| formula | case | method | remark | result |
|---|---|---|---|---|
| silicon (100)-(2×1) with a single hydrogen on each dimer atom | etch step (*Ge)(*Si)(*SiH)SiF + HF(g) + H2O(g) → (*Ge)(*SiH)SiF2 + *SiH + H2O(g) (HF breaking the Si-Si back bond, with H2O as the proton's relay; Ge in place of one of the site's Si neighbours), 1.18 nm² cell | RPBE//r²SCAN+rVV10 | r2SCAN+rVV10 missed its lab check on barriers; a higher saddle may lie on the way; the saddle covers only a later part of the step | E(TS) − E(adsorbed state) 1.53 eV; transition-state energy relative to the separated reactants 1.26 eV |
| methylated amorphous SiO$_{2}$ with 2.8 Si-CH$_{3}$/nm² and 1.4 OH/nm² (model of SiOCH) | reaction O-H* + SiH3(NSi2H6) → O-SiH3* + disilazane, 1.45 nm² cell | r²SCAN+rVV10 | this method missed its lab check on barriers; one patch of a glass that a learned potential made; the slab may have a lower form | surface reaction barrier starting from the adsorbed state 0.98 eV; transition-state energy relative to the separated reactants 0.45 eV |